Calculated properties

With LDA on r2SCAN+rVV10 geometries, we obtain for a slab model of the monoclinic HfO2 (001) surface (P21/c, free-standing, 6 cation layers) (2×1 cell, bare, doped with 1 Al for Hf and 1 interstitial H per 53 Å² cell, dopants in the outermost cation layer) (remark: the same calculation in r2SCAN+rVV10 missed its lab check) a segregation energy from the film's middle (negative if favorable) of -2.268 eV per Al.